Simulation summary

Crystal; Case; Functional; Remark; C_Q(¹⁷O) [MHz]
low-density a-InGaZnO₄ (ρ = 5.24 g/cm³); O atom (bonded to 3 In and 1 Zn at 2.05 to 2.33 Å), quenched structure 6, no defects; HSE06 on r2SCAN geometries; "such values missed their lab check; a learned potential made the glass; the sign means little, as η is near 1"; 2.67
amorphous multicomponent oxide with In, Ga and Zn cations in a mole ratio of 1:3:2; "O atom (bonded to 3 Ga; to 1 In and 2 Ga without the defect; 3.38 Å from the defect) at interstitial H (charge -1; as a hydroxyl; nearest metals Zn at 2.4 Å, In at 2.7 Å, In at 2.8 Å, Ga at 2.8 Å and Ga at 3.0 Å)"; LAK on r2SCAN geometries; "such values missed their lab check; a learned potential made the glass; it may ionize in a larger cell; metals trap two of the electrons, and in HSE06 such forms are almost never as stable as charge +1"; 3.98
amorphous multicomponent oxide with In, Ga and Zn cations in a mole ratio of 1:1:2; "O atom (bonded to 1 Ga and 2 Zn; 2.89 Å from the defect) at interstitial H (charge +1; as a hydroxyl; nearest metals Ga at 2.4 Å, Zn at 2.5 Å, Ga at 3.2 Å, In at 3.3 Å and In at 3.6 Å)"; LAK on r2SCAN geometries; "such values missed their lab check; a learned potential made the glass"; 4.31
amorphous multicomponent oxide with In, Ga and Zn cations in a mole ratio of 1:1:4; "O atom (bonded to 1 Ga and 2 Zn; 2.69 Å from the defect) at an O vacancy (charge 0; the missing O was bonded to 1 In and 3 Zn; nearest metals Zn at 1.5 Å, Zn at 1.7 Å, Zn at 1.8 Å, In at 2.3 Å and Zn at 3.3 Å)"; LAK on r2SCAN geometries; "such values missed their lab check; a learned potential made the glass"; 4.71